Simulation summary

Q: What does r2SCAN give for neutral antisite Ti on the In sublattice in cubic TiRuRhIn (space group F-43m) (32-atom host supercell)?
A: The mean outward NN displacement Δr around the defect is -0.097 Å and the maximum host-atom displacement is 0.117 Å.

Task: estimate the r2SCAN result for a neutral Sn vacancy in TaFe2Sn (space group Fm-3m) (32-atom cell) (remark: not the ground state).
Answer: mean outward NN displacement Δr around the defect -0.414 Å and maximum host-atom displacement 0.414 Å

Task: estimate the r2SCAN result for neutral antisite Hf on the Zr sublattice (site 1 of 2) in rhombohedral Hf₂Zr₂MoC₅ (space group R3m) (30-atom host supercell).
Answer: mean outward NN displacement Δr around the defect -0.029 Å

Q: What does r2SCAN give for a neutral Ta vacancy in Ta3Ru (space group Pm-3n) (32-atom cell)?
A: The mean outward NN displacement Δr around the defect is -0.032 Å and the maximum host-atom displacement is 0.291 Å.